HSE06 run on α-Al2O3 [No. 167], Si_Al-H_i pair, spin-polarized, total moment 1 μB at charge state -1 and 0 μB at charge state -2, not the lowest-energy structure but a metastable one at charge state -2 (remark: such barriers missed their lab check, and real ones can be far lower) finished: classical barrier for electron capture at charge state -1 (configuration-coordinate diagram) = 0.09 eV, Marcus barrier height for electron trapping at the defect with charge -1 = 0.08 eV
DD-r2SCAN run on InGaZnO4 [No. 10], Al_Zn-Va_In pair, ordered cation arrangement, at the In site with 6 O nearest neighbours, mean distance 2.19 Å, net magnetization 1 μB in charge state -1 and 0 μB in charge state -2 (remark: from an extrapolated curve; such barriers missed their lab check, and real ones can be far lower) finished: E_b,p (classical, CC diagram, q = -2 before capture) = 0.17 eV